Calculated properties

Task: estimate the HSE06 hybrid DFT result for Pb3SeO6 [R-3, No. 148].
Answer: calculated band gap 2.91 eV

Q: What does HSE06 hybrid DFT give for NiMoF6 [R-3, No. 148] (+2.4% [0001] uniaxial strain)?
A: The volume is 13.6 Å³ per atom.

Task: estimate the HSE06 hybrid DFT result for Pb2MgSi2O7 [P-421m] (remark: doubtful: it includes the strain energy of another functional's geometry).
Answer: formation energy -2.38 eV per atom

Q: What does r2SCAN+D3(BJ) give for C8H10N2O6 [P1, No. 1] (remark: doubtful)?
A: The electron effective mass is 5.29 electron masses.